Crystal  Symmetry  Functional  Average distance between Ge and its 4 nearest neighbours [Å]
Cd2Pt2SiGe  Pmc21  r²SCAN  2.600
Ge5Si3  Amm2  r²SCAN  2.426
SnGe3S4Se4  P222  r2SCAN+D3(BJ)  2.287
monoclinic Cu2GeS3  -  HSE  2.252
C3GeSi4  Pm  r²SCAN  2.259
GeO4Si  C2221  HSE  1.727
SiGe3C4  Amm2  r²SCAN  1.974